With r²SCAN, we obtain for sodium hopping between interstitial positions in NbN (P-6m2) a Bader charge of Na (at the transition state) of 0.75 e, a magnetic moment of Na (at the transition state) of 0.04 μB, a relaxation volume (at the transition state) of 15.1 Å³, a shortest Na-Nb distance (at the transition state) of 2.08 Å and a shortest Na-N distance (at the transition state) of 2.25 Å.
Calculations on vacancy-mediated sodium diffusion in TaC (Fm-3m) (occupying the Ta lattice site, associated with a missing Ta atom) with r²SCAN yield a Bader charge of Na (at the transition state) of 0.78 e, a magnetic moment of Na (at the transition state) of 0 μB, a relaxation volume (at the transition state) of 6.1 Å³, a shortest Na-C distance (at the transition state) of 2.20 Å and a shortest Na-Ta distance (at the transition state) of 2.46 Å.